Simulation summary

Compound & Symmetry & Case & Theory & Remark & Result \\
\hline
RuCu3 & I4/mmm & - & optPBE-vdW & - & density of states within about 0.2 eV of the Fermi level 1.258 states/eV per atom; mean Fermi velocity 1.540 10⁵ m/s \\
CaIrLa & No. 156 & - & DFT-PBEsol & - & lowest optical phonon at the zone centre (negative if imaginary) 92.64 cm⁻¹ \\
BI3 & P63/m & - & DFT (LDA) & - & lowest optical phonon at the zone centre (negative if imaginary) 31.62 cm⁻¹ \\
Mo5TaW2 & No. 139 & - & DFT-HSE06 & - & volume 15.8 Å³/atom \\
CuPd2V & No. 119 & - & PBEsol+SOC & - & density of states within about 0.2 eV of the Fermi level 0.822 states/eV per atom; largest spin moment on one atom 1.078 μB; largest orbital moment on one atom, in size 0.010 μB \\
MnGe2I6 & C2/m & on the lattice of MgGe2I6 & mBJ & - & largest spin moment on one atom 4.345 μB \\
B3NP2 & No. 63 & - & r²SCAN+rVV10 & - & mean distance from P to its 3 nearest neighbours 1.865 Å \\
CrIr3Ni3V & No. 187 & - & MACE-MPA-0 (machine-learned potential) & - & bulk modulus 275 GPa \\
rock-salt strontium monoxide & No. 225 & under biaxial strain of +2.4% in the (110) plane, other dimensions fixed & DFT-PBEsol & - & energy relative to the unstrained cell 12.49 meV/atom; mean in-plane stress, positive in tension 4.857 GPa \\
Li5Pd & No. 189 & - & TPSS & - & density of states within about 0.2 eV of the Fermi level 0.338 states/eV per atom \\
Fe3Ni2Pt & No. 156 & - & PBEsol+SOC & - & net moment 1.62 μB/atom \\
AsAt3 & No. 148 & at 1.5 gigapascals & HSE06+D3 & without LO-TO splitting & top optical phonon 190 cm-1 \\
CCu2 & No. 225 & - & DFT-HSE06 & - & volume 10.1 Å³/atom \\
InAlWO6 & P-31c & - & r²SCAN+D3(BJ)-ATM & - & mean electron mass 1.05 m_e \\
V6N & P-31m & on the lattice of Ti6N & optB88-vdW & - & density of states within about 0.2 eV of the Fermi level 1.772 states/eV per atom \\
Cd2O6PY & No. 148 & - & QSGW & - & calculated band gap 4.58 eV \\
F6MoSr & No. 87 & +2% uniaxial strain parallel to [110] & MACE-MPA-0 (machine-learned potential) & doubtful & energy relative to the unstrained cell 2.925 meV/atom; uniaxial stress, positive in tension 2.032 GPa \\
AlIr2Mg2 & No. 71 & - & r²SCAN-L & - & density of states within about 0.2 eV of the Fermi level 0.386 states/eV per atom \\
CrLi2O2 & No. 164 & - & DFT-r2SCAN & not the ground state & lowest optical phonon at the zone centre (negative if imaginary) -130.8 cm⁻¹ \\
cobalt monosilicide & No. 71 & sheared by +2.25% between the [010] and [001] axes & DFT-PBEsol & - & density of states within about 0.2 eV of the Fermi level 0.567 states/eV per atom; mean Fermi velocity 2.870 10⁵ m/s; energy relative to the unstrained cell 2.537 meV/atom; shear stress 3.167 GPa \\
CaGa2S2Te2 & No. 5 & - & DFT-PBEsol & - & energy of formation -0.85 eV/atom \\
HfS4Zr & No. 10 & -0.8% equibiaxial strain in (001) & rev-vdW-DF2 & - & calculated band gap 0.75 eV \\
BiIn2O6Sb & No. 31 & - & HLE16 & - & mean electron mass 0.88 m_e \\
AtBe2P & No. 122 & - & DFT-r2SCAN & without LO-TO splitting & top optical phonon 672 cm-1 \\
elemental nitrogen & No. 194 & +1.5% uniaxial strain parallel to [11-20] & HSE06+D3 & doubtful: two programs disagree under rev-vdW-DF2 & volume 21.8 Å³/atom \\
CsF3Ta & No. 221 & - & PBEsol+D3(BJ)-ATM & - & elastic constant C11 158.9 GPa; elastic constant C12 54.83 GPa; elastic constant C44 -10.01 GPa \\
BrCs2Hg & No. 63 & - & DFT-r2SCAN & - & volume 51.1 Å³/atom \\
Na2LaBiTeS3 & Pm & - & DFT-r2SCAN & - & static permittivity 26.7 \\
GaInLi2Te4 & No. 82 & - & DFT-HSE06 & - & calculated band gap 2.43 eV \\
bismuth tetratitanate & No. 12 & +0.5% uniaxial strain parallel to [010] & DFT-r2SCAN & - & energy relative to the unstrained cell 0.233 meV/atom; uniaxial stress, positive in tension 1.235 GPa \\
CuLaPtY & No. 38 & - & DFT-PBEsol & without LO-TO splitting & top optical phonon 155 cm-1 \\
AlB3N4 & Cm & +0.8% uniaxial strain along [100] & r²SCAN+rVV10 & - & longest distance from B to its first shell of neighbours 1.475 Å; mean transverse strain -0.044 % \\